Simulation summary

| crystal | symmetry | theory | r2SCAN electron mean free path at 300 K [nm] |
|---|---|---|---|
| ScZrOs2 | Fm-3m, cubic | phonons alone in r2SCAN, at 300 K | 23.5 |
| MgAg2Hg | I-4m2 | phonons alone in r2SCAN, at 300 K | 18.5 |
| LaCoSi3 | I4mm, tetragonal | phonons alone in r2SCAN, at 300 K | 7.0 |
| ordered Mg0.5Zn0.5Ga | P4/mmm, tetragonal | phonons alone in r2SCAN, at 300 K | 10.1 |
| rock-salt HfN | Fm-3m | phonons alone in r2SCAN, at 300 K | 4.4 |
| Tb2NiIr | P21/m | phonons alone in r2SCAN, at 300 K | 7.3 |
| AlB | R-3m, rhombohedral | phonons alone in r2SCAN, at 300 K | 20.1 |
| Nb6InC4 | Cmcm, orthorhombic | phonons alone in r2SCAN, at 300 K | 4.4 |
| Nd5Sb3 | P63/mcm, hexagonal | phonons alone in r2SCAN, at 300 K | 3.5 |
| NbVC | P3m1, trigonal | phonons alone in r2SCAN, at 300 K | 10.0 |
| Hf2Ti2C3 | C2/m, monoclinic | phonons alone in r2SCAN, at 300 K | 8.8 |
| TlCu4Se3 | P4/mmm | phonons alone in r2SCAN, at 300 K | 5.1 |
| La3Ag2Zn2Si4 | Immm, orthorhombic | phonons alone in r2SCAN, at 300 K | 4.8 |
| BaLa3Se4 | R-3m, rhombohedral | phonons alone in r2SCAN, at 300 K | 5.9 |
| CoPt3Bi8 | P2/m | phonons alone in r2SCAN, at 300 K | 13.6 |
| ScHf6N8 | Fm-3m, cubic | phonons alone in r2SCAN, at 300 K | 10.3 |
| La3Pt4 | R-3 | phonons alone in r2SCAN, at 300 K | 4.3 |
| Nb2PdAl3 | P63/mmc, hexagonal | phonons alone in r2SCAN, at 300 K | 17.5 |
| V4GaGeC2 | P-6m2, hexagonal | phonons alone in r2SCAN, at 300 K | 7.3 |
| SmZn2 | Imma | phonons alone in r2SCAN, at 300 K | 2.9 |
| SrCdTl | C2/m | phonons alone in r2SCAN, at 300 K | 6.4 |
| Er2Mo2Si2C | C2/m, monoclinic | phonons alone in r2SCAN, at 300 K | 11.2 |
| RhPd3Bi8 | P2/m | phonons alone in r2SCAN, at 300 K | 7.6 |
| Zr5TaN6 | C2/m, monoclinic | phonons alone in r2SCAN, at 300 K | 2.7 |
| Sr2ZnGeSi2 | Pmm2 | phonons alone in r2SCAN, at 300 K | 5.0 |
| ordered Hf0.5Ti0.5C | R-3m, rhombohedral | phonons alone in r2SCAN, at 300 K | 20.9 |
| KNa2 | P-3m1, trigonal | phonons alone in r2SCAN, at 300 K | 18.5 |
| PrAgZn | Imm2, orthorhombic | phonons alone in r2SCAN, at 300 K | 3.2 |
| Sc3AgS | Pnma | phonons alone in r2SCAN, at 300 K | 3.4 |
| Pr2Pt3Si5 | Ibam, orthorhombic | phonons alone in r2SCAN, at 300 K | 9.1 |
| Zr3ON | C2/m | phonons alone in r2SCAN, at 300 K | 3.1 |
| Zr4AlN2 | Cmcm, orthorhombic | phonons alone in r2SCAN, at 300 K | 5.5 |